First-principles data

SevenNet-0 (machine-learned potential) gives Ag2H2F5 in Immm (remark: without LO-TO splitting) a highest zone-center phonon of 1649 cm-1.

PET-OMat-S (machine-learned potential) predicts that Ti₃Cu₂Ga in P4/mmm has a volume of 14.8 Å³/atom.

vdW-DF3-opt2 gives the Sn_Ni⁰ defect in Ni₂AuSn₄ in R3̄m (28-atom cell) a density of states within about 0.4 eV of the Fermi level of 0.384 states/eV per atom.

vdW-DF-cx predicts that W substituting for Y in AlB2-type YB2 in P6/mmm (1 in 18) (remark: doubtful: it includes the strain energy of another functional's geometry) has a substitution energy of 0.51 eV.

r2SCAN meta-GGA gives the Nb_Si defect (site 2 of 2) in alpha-Si₃N₄ (1 in 24) a net spin moment of the cell of 1 μB.

r2SCAN meta-GGA predicts that a (101) slab of NbRh in P4/mmm (4.6 Å film) (remark: doubtful: the cells may differ in a second way, such as a distortion that only some of them made, so their differences needn't come from the stated change) has a mean distance to the nearest neighbour of 2.636 Å, a distance between the film's outermost nuclei of 2.650 Å and a shortest distance between two atoms of 2.636 Å.

r2SCAN meta-GGA gives TiPd₇ in C2/m a lattice constant a of 5.518 Å, a lattice constant b of 5.517 Å and a lattice constant c of 8.280 Å.

N12 gives Sc₆ZnCd₄Si in Amm2 (remark: doubtful: it includes the strain energy of another functional's geometry) a formation energy of -0.33 eV/atom.

B1WC gives AlGa5N5P in P1 an onset of strong absorption (10 per μm) of 4.386 eV, a reflectance at 589 nm of 18.50 %, a refractive index at 589 nm of 2.509, an extinction coefficient at 589 nm of 0.000, a refractive index at 193 nm of 2.897 and an extinction coefficient at 193 nm of 1.323.

mTASK predicts that Ga₅Sb₃Se₃ in Pmm2 has a hole mass (harmonic mean over directions) of 0.196 m_e.

HSE06 hybrid DFT predicts that the N_O defect (site 5 of 5) in MgZrTiO₅ in Cmc2₁ (3.33% N) has a net spin moment of the cell of 1 μB and a largest spin moment on one atom of 0.663 μB.

HSE06 hybrid DFT predicts that a (101̄0) slab of GdPdAl in P6̄2m (12.4 Å film) has a work function of 2.88 eV.

r2SCAN meta-GGA gives a (001) slab of InGaS₂ in C2/c (11.9 Å film) an ionization potential of 5.11 eV.

TASK gives a (010) slab of Ag₂CdSiSeTe₃ in Cm (17.5 Å film) an ionization potential of 5.38 eV.

r2SCAN+D3(BJ) gives a 2D slab of GeP in R3m (3 layers) (remark: doubtful) an electron affinity of 4.54 eV.

HISS gives YTiIr₂Al in I4̄m2 a density of states within about 0.4 eV of the Fermi level of 0.489 states/eV per atom.

r2SCAN meta-GGA gives a (101̄1) slab of Ru₆Pt in R3̄m (9.3 Å film) a mean distance to the nearest neighbour of 2.582 Å, a distance between the film's outermost nuclei of 8.583 Å and a shortest distance between two atoms of 2.542 Å.

r2SCAN+D3(BJ) predicts that a neutral Mg-on-Pd antisite in MgPd2Au5 in Pbam (32-atom cell, from the pure elements) has a formation energy of -0.73 eV.

r2SCAN+rVV10 gives a 2D slab of Hf₃ZrS₈ in R3̄m (2 layers) an electron affinity of 5.26 eV.

GGA-PBEsol gives Co₈Fe₃Ru₃Ni₂ in Fmm2 a formation energy of 0.10 eV/atom.

SevenNet-0 (machine-learned potential) predicts that ZrSe in Cmcm has a shear modulus (Hill average) of 42.52 GPa, a Young's modulus (Hill average) of 110.6 GPa, a Poisson's ratio (Hill average) of 0.301, a longitudinal speed of sound in a polycrystal of 4.660 km/s, a transverse speed of sound in a polycrystal of 2.486 km/s and an elastic Debye temperature of 301.9 K.

PET-OMat-S (machine-learned potential) gives a (110) slab of AcSCl in F4̄3m (22.1 Å film) a surface energy of 0.41 J/m2.

PET-OMAD-S (machine-learned potential) gives TlInCuCl2Br2 in Cmcm an elastic Debye temperature of 152.0 K.

GGA-PBEsol gives TiCuAl in P-6m2 (remark: without LO-TO splitting) a highest zone-center phonon of 367 cm-1.

r2SCAN+D4 predicts that a (100) slab of CdHg₂Zn₂Te₅ in C2 (20.0 Å film) has a surface energy of 0.52 J/m2.

DD-RSH-CAM predicts that the Sn_Fe defect in tavorite-type FeSO₄F in C2/c (1 in 4) (remark: not the ground state) has a calculated widest gap near the Fermi level of 2.579 eV, a calculated gap between filled and empty levels of 2.312 eV, a net spin moment of the cell of 14 μB and a largest spin moment on one atom of 4.443 μB.

GGA-PBEsol gives a neutral Al vacancy (site 4 of 4) in SrAl6HfO12 in C2 (40-atom cell) (remark: doubtful: the cell isn't fully relaxed) a net spin moment of the cell of 3 μB and a largest spin moment on one atom of 0.421 μB.

MS1 predicts that the (110) surface of WMo3 in Fm-3m (6.7 Å film) has a work function of 4.64 eV.

vdW-DF-cx predicts that a (001) slab of Sc₆Ru₅Co in Immm (20.0 Å film) has a work function of 3.86 eV.

GGA-PBEsol predicts that the Au_Si defect (10-fold site) in Ta₅Si₃ in Fmmm (1 in 12) has a substitution energy of 1.19 eV.

r2SCAN meta-GGA gives a (010) slab of Tl₃SeF in P2₁/m (8.4 Å film) an electron affinity of 2.55 eV.

r2SCAN meta-GGA predicts that BaLa₃Mg₁₀Si₆ in I4mm has a density of 3.430 g/cm³, a mean distance to the nearest neighbour of 2.775 Å, a lattice constant a of 6.299 Å, a lattice constant c of 23.56 Å, a mean distance from La to its 12 nearest neighbours of 3.453 Å and a mean distance from Ba to its 12 nearest neighbours of 3.445 Å.